1. bond scission of adsorbed CH$_3$C(O)NC that gives CH$_2$C(O)NC* and H* on nickel (111): harmonic transition-state theory on optB88-vdW//rev-vdW-DF2 (remark: the same calculation in rev-vdW-DF2 missed its lab check on barriers) log₁₀ of the forward rate constant k$_f$ (s⁻¹) at 200 °C -2.0, log₁₀ of the forward rate constant k$_f$ (s⁻¹) at 300 °C 0.4, log₁₀ of the forward rate constant k$_f$ (s⁻¹) at 400 °C 2.1, log₁₀(k_−1/s⁻¹), reverse step, per site with θ = 1 for each reacting adsorbate, T = 300 °C 7.5
2. Ta(NH)F* → Ta(NH)* + F* on the N-terminated ε-TaN(10$\bar{1}$1) surface: harmonic transition-state theory on RPBE//rev-vdW-DF2 log₁₀ of the forward rate constant k$_f$ (s⁻¹) at 200 °C -0.2, log₁₀ of the forward rate constant k$_f$ (s⁻¹) at 300 °C 2.0, log₁₀ of the forward rate constant k$_f$ (s⁻¹) at 400 °C 3.5, log₁₀(k_−1/s⁻¹), reverse step, per site with θ = 1 for each reacting adsorbate, T = 300 °C 6.4
3. dissociation of adsorbed Mo(NH$_2$)I into adsorbed Mo(NH$_2$) and I on Mo/N-terminated β-Mo$_2$N(001): harmonic transition-state theory on rev-vdW-DF2 (remark: this method missed its lab check on barriers; the program warned about an electronic state) log₁₀ of the forward rate constant k$_f$ (s⁻¹) at 200 °C 9.6, log₁₀ of the forward rate constant k$_f$ (s⁻¹) at 300 °C 10.1, log₁₀ of the forward rate constant k$_f$ (s⁻¹) at 400 °C 10.4
4. *Nb(CH$_2$)(CH$_3$)$_2$Cl$_2$ → *Nb(CH$_3$)$_2$Cl$_2$ + *CH$_2$ on the Si-terminated (10$\bar{1}$2) facet of NbSi$_2$: harmonic transition-state theory on RPBE//rev-vdW-DF2 (remark: a bond is so stretched that an adsorbate may be little more than its pieces; the barrier may be far too high, as the path may not begin at the reactant's lowest pose) log₁₀ of the forward rate constant k$_f$ (s⁻¹) at 200 °C -2.3, log₁₀ of the forward rate constant k$_f$ (s⁻¹) at 300 °C 0.3, log₁₀ of the forward rate constant k$_f$ (s⁻¹) at 400 °C 2.2
5. dissociation of adsorbed CH$_3$NCH$_2$CH$_2$N into adsorbed CH$_2$NCH$_2$CH$_2$N and H on the Al/Ni-terminated NiAl(110) surface: harmonic transition-state theory on rev-vdW-DF2 (remark: this method missed its lab check on barriers) log₁₀ of the forward rate constant k$_f$ (s⁻¹) at 200 °C 3.0, log₁₀ of the forward rate constant k$_f$ (s⁻¹) at 300 °C 4.9, log₁₀ of the forward rate constant k$_f$ (s⁻¹) at 400 °C 6.2, log₁₀(k_−1/s⁻¹), reverse step, per site with θ = 1 for each reacting adsorbate, T = 300 °C 6.5
6. bond scission of adsorbed CH$_2$CHCH$_2$ that gives CH$_2$CCH$_2$* and H* on molybdenum (321): harmonic transition-state theory on rev-vdW-DF2 (remark: this method missed its lab check on barriers) log₁₀ of the forward rate constant k$_f$ (s⁻¹) at 200 °C 5.3, log₁₀ of the forward rate constant k$_f$ (s⁻¹) at 300 °C 6.6, log₁₀ of the forward rate constant k$_f$ (s⁻¹) at 400 °C 7.5, log₁₀(k_−1/s⁻¹), reverse step, per site with θ = 1 for each reacting adsorbate, T = 300 °C 4.1
7. *SiH$_3$SiH$_2$ → *SiH$_3$ + *SiH$_2$ on the Si-terminated (10$\bar{1}$2) facet of TaSi$_2$: harmonic transition-state theory on r2SCAN+rVV10//rev-vdW-DF2 (remark: the same calculation in rev-vdW-DF2 missed its lab check on barriers; only an estimate, as no saddle converged) log₁₀ of the forward rate constant k$_f$ (s⁻¹) at 200 °C 10.5, log₁₀ of the forward rate constant k$_f$ (s⁻¹) at 300 °C 10.9, log₁₀ of the forward rate constant k$_f$ (s⁻¹) at 400 °C 11.1, log₁₀(k_−1/s⁻¹), reverse step, per site with θ = 1 for each reacting adsorbate, T = 300 °C 8.5
8. BF_ads → B_ads + F_ads on the (0001) surface of ruthenium: harmonic transition-state theory on RPBE//rev-vdW-DF2 log₁₀ of the forward rate constant k$_f$ (s⁻¹) at 200 °C -9.5, log₁₀ of the forward rate constant k$_f$ (s⁻¹) at 300 °C -5.6, log₁₀ of the forward rate constant k$_f$ (s⁻¹) at 400 °C -2.9, log₁₀(k_−1/s⁻¹), reverse step, per site with θ = 1 for each reacting adsorbate, T = 300 °C 7.6
9. reaction RhCp(CO)2* → Rh(cyclo[CCHCHCHCH])(CO)2* + H* on Rh(111) precovered with 12.7 H per nm², supercell area of 1.57 nm²: harmonic transition-state theory on RPBE//rev-vdW-DF2 (remark: may be too fast, as any rise to the separated fragments isn't counted) log₁₀ of the forward rate constant k$_f$ (s⁻¹) at 200 °C -0.7, log₁₀ of the forward rate constant k$_f$ (s⁻¹) at 300 °C 1.7, log₁₀ of the forward rate constant k$_f$ (s⁻¹) at 400 °C 3.4, log10 of the reactive sticking probability at 300 °C, assuming no blocking by the layer -11.1
10. *Ru(PF$_3$)$_4$ → *Ru(PF$_3$)$_3$ + *PF$_3$ on the Al-terminated (100) facet of RuAl: harmonic transition-state theory on rev-vdW-DF2 (remark: this method missed its lab check on barriers) log₁₀ of the forward rate constant k$_f$ (s⁻¹) at 200 °C 2.3, log₁₀ of the forward rate constant k$_f$ (s⁻¹) at 300 °C 4.3, log₁₀ of the forward rate constant k$_f$ (s⁻¹) at 400 °C 5.6
11. surface reaction MoI* + H* → Mo* + HI* on the Si-terminated Mo$_3$Si(110) surface: harmonic transition-state theory on optB88-vdW//rev-vdW-DF2 (remark: the same calculation in rev-vdW-DF2 missed its lab check on barriers; probably too high; no saddle, and the path may rise further) log₁₀(k$_1$/s⁻¹), forward step, per site with θ = 1 for each adsorbed reactant, T = 200 °C -4.9, log₁₀(k$_1$/s⁻¹), forward step, per site with θ = 1 for each adsorbed reactant, T = 300 °C -1.4, log₁₀(k$_1$/s⁻¹), forward step, per site with θ = 1 for each adsorbed reactant, T = 400 °C 1.0, log₁₀(k_−1/s⁻¹), reverse step, per site with θ = 1 for each reacting adsorbate, T = 300 °C 12.6
12. dissociation of adsorbed SiCl$_3$I into adsorbed SiCl$_3$ and I on the Ni/Si-terminated NiSi(111) surface: harmonic transition-state theory on r2SCAN+rVV10//rev-vdW-DF2 (remark: the same calculation in rev-vdW-DF2 missed its lab check on barriers) log₁₀ of the forward rate constant k$_f$ (s⁻¹) at 200 °C 7.6, log₁₀ of the forward rate constant k$_f$ (s⁻¹) at 300 °C 8.5, log₁₀ of the forward rate constant k$_f$ (s⁻¹) at 400 °C 9.1, log₁₀(k_−1/s⁻¹), reverse step, per site with θ = 1 for each reacting adsorbate, T = 300 °C -7.2, log10 γ at 300 °C, γ = reaction probability per gas-surface collision -3.2
13. dissociation of adsorbed CH$_2$NH$_2$ into adsorbed CH$_2$NH and H on the Al/Rh-terminated RhAl(110) surface: harmonic transition-state theory on rev-vdW-DF2 (remark: this method missed its lab check on barriers) log₁₀ of the forward rate constant k$_f$ (s⁻¹) at 200 °C 4.7, log₁₀ of the forward rate constant k$_f$ (s⁻¹) at 300 °C 6.2, log₁₀ of the forward rate constant k$_f$ (s⁻¹) at 400 °C 7.2, log₁₀(k_−1/s⁻¹), reverse step, per site with θ = 1 for each reacting adsorbate, T = 300 °C 4.3
14. the reaction CCHCH2CC* → CCH2CHC* + C* on Ir(111): harmonic transition-state theory on rev-vdW-DF2 (remark: this method missed its lab check on barriers) log₁₀ of the forward rate constant k$_f$ (s⁻¹) at 200 °C 0.2, log₁₀ of the forward rate constant k$_f$ (s⁻¹) at 300 °C 2.4, log₁₀ of the forward rate constant k$_f$ (s⁻¹) at 400 °C 3.9, log₁₀(k_−1/s⁻¹), reverse step, per site with θ = 1 for each reacting adsorbate, T = 300 °C -0.1
15. reaction SiC* → C* + Si* on Si-terminated CoSi2(111): harmonic transition-state theory on rev-vdW-DF2 (remark: this method missed its lab check on barriers) log₁₀ of the forward rate constant k$_f$ (s⁻¹) at 200 °C 2.0, log₁₀ of the forward rate constant k$_f$ (s⁻¹) at 300 °C 3.9, log₁₀ of the forward rate constant k$_f$ (s⁻¹) at 400 °C 5.2
16. dissociation of adsorbed RuH(PF$_3$)$_3$ into adsorbed RuH(PF$_3$)$_2$ and adsorbed PF$_3$ on the Ru/Si-terminated (110) surface of CsCl-type RuSi: harmonic transition-state theory on rev-vdW-DF2 (remark: this method missed its lab check on barriers) log₁₀ of the forward rate constant k$_f$ (s⁻¹) at 200 °C 3.4, log₁₀ of the forward rate constant k$_f$ (s⁻¹) at 300 °C 5.0, log₁₀ of the forward rate constant k$_f$ (s⁻¹) at 400 °C 6.1, log₁₀(k_−1/s⁻¹), reverse step, per site with θ = 1 for each reacting adsorbate, T = 300 °C 3.9
17. surface reaction Si$_3$H$_8$_ads + F_ads → SiH$_3$SiH$_2$SiH$_2$_ads + HF_ads on Si-terminated tetragonal MoSi$_2$(112): harmonic transition-state theory on RPBE//rev-vdW-DF2 log₁₀(k$_1$/s⁻¹), forward step, per site with θ = 1 for each adsorbed reactant, T = 200 °C -10.0, log₁₀(k$_1$/s⁻¹), forward step, per site with θ = 1 for each adsorbed reactant, T = 300 °C -6.2, log₁₀(k$_1$/s⁻¹), forward step, per site with θ = 1 for each adsorbed reactant, T = 400 °C -3.5, log₁₀(k_−1/s⁻¹), reverse step, per site with θ = 1 for each reacting adsorbate, T = 300 °C 0.3
18. the reaction SiH3CH3* → SiH2CH3* + H* on W(110): harmonic transition-state theory on r2SCAN+rVV10//rev-vdW-DF2 (remark: the same calculation in rev-vdW-DF2 missed its lab check on barriers; it probably has a faster way to split) log₁₀ of the forward rate constant k$_f$ (s⁻¹) at 200 °C 12.8, log₁₀ of the forward rate constant k$_f$ (s⁻¹) at 300 °C 12.8, log₁₀ of the forward rate constant k$_f$ (s⁻¹) at 400 °C 12.8, log₁₀(k_−1/s⁻¹), reverse step, per site with θ = 1 for each reacting adsorbate, T = 300 °C 9.3, log10 γ at 300 °C, γ = reaction probability per gas-surface collision 0.0
19. dissociation of adsorbed SiH$_4$ into adsorbed SiH$_3$ and adsorbed H on the Si-terminated (021) surface of C49-TiSi$_2$ (indexed with a < c < b): harmonic transition-state theory on rev-vdW-DF2 (remark: this method missed its lab check on barriers) log₁₀ of the forward rate constant k$_f$ (s⁻¹) at 200 °C 12.1, log₁₀ of the forward rate constant k$_f$ (s⁻¹) at 300 °C 12.1, log₁₀ of the forward rate constant k$_f$ (s⁻¹) at 400 °C 12.1, log₁₀(k_−1/s⁻¹), reverse step, per site with θ = 1 for each reacting adsorbate, T = 300 °C 2.7, log10 γ at 300 °C, γ = reaction probability per gas-surface collision -1.3
20. surface reaction CH$_3$C(C)CH_ads → CH$_3$CC_ads + CH_ads at the Al/Sc-terminated (111) surface of Al$_3$Sc: harmonic transition-state theory on RPBE//rev-vdW-DF2 log₁₀ of the forward rate constant k$_f$ (s⁻¹) at 200 °C 0.2, log₁₀ of the forward rate constant k$_f$ (s⁻¹) at 300 °C 2.5, log₁₀ of the forward rate constant k$_f$ (s⁻¹) at 400 °C 4.2, log₁₀(k_−1/s⁻¹), reverse step, per site with θ = 1 for each reacting adsorbate, T = 300 °C 10.0
21. the reaction cyclo[CH(SiH3)CHCHCHCH]* → cyclo[CH(SiH2)CHCHCHCH]* + H* on Ni-terminated δ-Ni2Si(100) (axes b < a < c): harmonic transition-state theory on RPBE//rev-vdW-DF2 (remark: it probably has a faster way to split) log₁₀ of the forward rate constant k$_f$ (s⁻¹) at 200 °C 13.0, log₁₀ of the forward rate constant k$_f$ (s⁻¹) at 300 °C 13.0, log₁₀ of the forward rate constant k$_f$ (s⁻¹) at 400 °C 13.1, log₁₀(k_−1/s⁻¹), reverse step, per site with θ = 1 for each reacting adsorbate, T = 300 °C 11.7, log10 γ at 300 °C, γ = reaction probability per gas-surface collision 0.0
22. the reaction N(CH3)2* → CH3NCH2* + H* on Al-terminated Al3Ta(110): harmonic transition-state theory on r2SCAN+rVV10//rev-vdW-DF2 (remark: the same calculation in rev-vdW-DF2 missed its lab check on barriers) log₁₀ of the forward rate constant k$_f$ (s⁻¹) at 200 °C -1.3, log₁₀ of the forward rate constant k$_f$ (s⁻¹) at 300 °C 1.3, log₁₀ of the forward rate constant k$_f$ (s⁻¹) at 400 °C 3.1, log₁₀(k_−1/s⁻¹), reverse step, per site with θ = 1 for each reacting adsorbate, T = 300 °C 9.6
23. the reaction CH3N(CH)CH3* → CH3N(CH)CH2* + H* on Cu(111): harmonic transition-state theory on rev-vdW-DF2 (remark: this method missed its lab check on barriers) log₁₀ of the forward rate constant k$_f$ (s⁻¹) at 200 °C 2.8, log₁₀ of the forward rate constant k$_f$ (s⁻¹) at 300 °C 4.4, log₁₀ of the forward rate constant k$_f$ (s⁻¹) at 400 °C 5.6, log₁₀(k_−1/s⁻¹), reverse step, per site with θ = 1 for each reacting adsorbate, T = 300 °C 8.5
24. reaction Cu(acac)2* → Cu(acac)* + acac* on Al-terminated θ-CuAl2(001), acac: acetylacetonate: harmonic transition-state theory on r2SCAN+rVV10//rev-vdW-DF2 (remark: the same calculation in rev-vdW-DF2 missed its lab check on barriers; a bond is so stretched that an adsorbate may be little more than its pieces; the saddle has no imaginary mode on a rigid slab; the surface itself rearranges; it probably has a faster way to split) log₁₀ of the forward rate constant k$_f$ (s⁻¹) at 200 °C 9.0, log₁₀ of the forward rate constant k$_f$ (s⁻¹) at 300 °C 9.6, log₁₀ of the forward rate constant k$_f$ (s⁻¹) at 400 °C 10.0